DFT results

Formula	Symmetry	System	Theory	Remark	Result
FrRuF6	R-3m, no. 166	-	r²SCAN	doubtful	mean electron effective mass 5.76 m_e
MgBi4O8	P-1, no. 2	-	DFT-LDA	-	volume 14.7 Å³/atom
Au2WS4	I-42m, no. 121	on the lattice of Ag2WS4	DFT-LDA	-	calculated smallest direct gap 1.349 eV
HfZr2AlC4	Pmmm, no. 47	-	GGA-PBEsol	-	phonon-limited resistivity at 300 K 26.8 μΩ cm
In3AlP4	I-42m, no. 121	-0.8% biaxial strain in the (100) plane	GGA-PBEsol	without LO-TO splitting	highest zone-center phonon frequency 418 cm-1
LaInSe3	P21/m, no. 11	-	DD-RSH-CAM	-	calculated band gap 1.68 eV
Al3Ga5Si4O20	P1, no. 1	-	mBEEF	doubtful: it includes the strain energy of another functional's geometry	formation energy -2.75 eV/atom
V3Zn	P4/mmm, no. 123	-	HSE	-	lowest optical phonon at the zone centre (negative if imaginary) 156.9 cm⁻¹